Formula, Case, Theory, Remark, log₁₀ of the upper-bound high-pressure-limit rate coefficient in s⁻¹ at 200 °C, log₁₀ of the upper-bound high-pressure-limit rate coefficient in s⁻¹ at 300 °C, log₁₀ of the upper-bound high-pressure-limit rate coefficient in s⁻¹ at 400 °C
gas-phase reaction PMe2(NHtBu) → PMe2 + NHtBu, -, a collision-limit estimate on ωB97M(2)//PBE0-D3(BJ), not checked against measurements, -15.9, -9.6, -5.2
gas-phase reaction MgCl(NMe2) → MgCl + NMe2, -, a collision-limit estimate on r2SCAN-D4//PBE0-D3(BJ), not checked against measurements, -9.1, -4.3, -1.0
gas-phase reaction Ti(tBu)(NMe2)3 → Ti(NMe2)3 + tBu, -, a collision-limit estimate on ωB97M(2)//PBE0-D3(BJ), not checked against measurements, -5.5, -1.0, 2.1
gas-phase reaction InMe2(CF3) → InMe2 + CF3, -, a collision-limit estimate on PBE0-D3(BJ), not checked against measurements, -10.2, -5.3, -1.8
gas-phase reaction SnCl3(OEt) → SnCl3 + OEt, -, a collision-limit estimate on CCSD(T)//PBE0-D3(BJ), not checked against measurements, -15.1, -9.0, -4.7
gas-phase reaction AsH2(OMe) → AsH2 + OMe, -, a collision-limit estimate on ωB97M-V//PBE0-D3(BJ), not checked against measurements, -11.5, -6.3, -2.7
gas-phase reaction Cr(CO)5(thf) → Cr(CO)5 + THF, thf: tetrahydrofuran, a collision-limit estimate on PBE0-D3(BJ), not checked against measurements, 7.9, 9.8, 11.2
gas-phase reaction Al(iPr-amd)3 → Al(iPr-amd)2 + iPr-amd, "iPr-amd: N,N'-diisopropylacetamidinato", a collision-limit estimate on PBE0-D3(BJ), not checked against measurements, -26.7, -18.1, -12.0
gas-phase reaction AlMeCl2(OH2) → AlMeCl2 + H2O, -, a collision-limit estimate on PBE0-D3(BJ), not checked against measurements, 6.4, 8.2, 9.5
gas-phase reaction SnMe3(OiPr) → SnMe2(OiPr) + Me, -, a collision-limit estimate on ωB97M(2)//PBE0-D3(BJ), not checked against measurements, -13.8, -8.2, -4.2
gas-phase reaction Ti(SiCl3)Cl3 → TiCl3 + SiCl3, -, a collision-limit estimate on ωB97M-V//PBE0-D3(BJ), not checked against measurements, 2.1, 5.2, 7.4
the gas-phase reaction SeH(OSiMe3) → SeH + OSiMe3, -, a collision-limit estimate on PBE0-D3(BJ), not checked against measurements, -10.5, -5.6, -2.2
gas-phase reaction SnH2Br2 → SnH2Br + Br, -, a collision-limit estimate on ωB97M(2)//PBE0-D3(BJ), not checked against measurements, -19.2, -12.9, -8.5
the gas-phase reaction SiCl2 → SiCl + Cl, -, a collision-limit estimate on PBE0-D3(BJ), not checked against measurements, -31.3, -23.0, -17.2
gas-phase reaction GaH2(NH2) → GaH(NH2) + H, -, a collision-limit estimate on r2SCAN-D4//PBE0-D3(BJ), not checked against measurements, -19.6, -13.2, -8.7
the gas-phase reaction GeCl(NMe2)3 → Ge(NMe2)3 + Cl, -, a collision-limit estimate on CCSD(T)//PBE0-D3(BJ), not checked against measurements, -28.6, -20.7, -15.1